When the Li_Zn defect in thortveitite-type Zn2P2O7 is calculated with r²SCAN with HSE06 band edges (remark: further charges may be stable), the transition level above valence band (0/-1) is 1.25 eV and the transition level below conduction band (0/-1) is 4.69 eV.

We ran HSE06 hybrid DFT on Li on Sr's site in orthorhombic Sr2Si (Pnma) (site 4c at 0.15 0.25 0.58) and found that its transition level above valence band (0/-1) is 0.01 eV and its transition level below conduction band (0/-1) is 0.81 eV.